Within r²SCAN, NbNiIrGa in I-4m2, no. 119 is found to have a saturation magnetic polarisation Js of 0.20 T and a Fermi-level spin polarization of 38 %.

Within r²SCAN, Ca2RhGa6 in C2/m, no. 12 is found to have a modulus of rigidity (G) of 40.4 GPa, a tensile modulus of 103 GPa, a Poisson's ratio of 0.28, a D_calc of 5.93 g cm⁻³, a bulk modulus of 77.1 GPa and a universal anisotropy of 0.93.

Fe3Ir in P6_3/mmc, no. 194 was studied in r²SCAN, where its average Fe Bader charge equals 0.40 e and its average Ir Bader charge equals -1.20 e.

Ca2RhIr3 in R-3m was studied in r²SCAN, where its average spin moment ms per Ir site including the moments it induces equals 0.19 μB.

Within HSE06, Rb2MgMnBr6 in R-3m is found to have a maximum absolute local magnetic moment on Mn (atomic-sphere integration) of 4.54 μB.

Rb3Cu2NiF9 in C2, no. 5 was studied in r²SCAN+U, where its mean atomic volume equals 13.8 A^3/atom.

Within r²SCAN with spin–orbit coupling, low-temperature LiGaSi2O6 clinopyroxene is found to have a VB spin splitting of 0.00 meV, a valence-band spin-splitting strength αv of 0.00 eV Å, a conduction-band spin splitting of 0.00 meV and a conduction band spin splitting parameter αc of 0.00 eV Å.

RbHg2 in Imma, no. 74 was studied in r²SCAN, where its plasma frequency equals 3.56 eV, its RMS Fermi velocity equals 5.54 ×10⁵ m/s, its figure of merit ρ0λ equals 22.6 ×10⁻¹⁶ Ω m², its min. plasma freq. equals 3.16 eV, its plasma frequency along the direction where it is highest equals 3.82 eV and its best-axis ρλ equals 19.8 ×10⁻¹⁶ Ω m².